Task: estimate the DFT (r2SCAN) result for WMoO6 (Imma) (remark: doubtful).
Answer: hole mass (harmonic mean over directions) 1.597 m_e